We ran rMS-RPBEl on barium manganese oxide (Ba2MnO3) in #71 and found that its magnetic moment is 0.55 μB/atom.
When VWS3Se in P3m1 is calculated with r2SCAN+D3(BJ)+SOC, the magnetic moment is 0.16 μB/atom.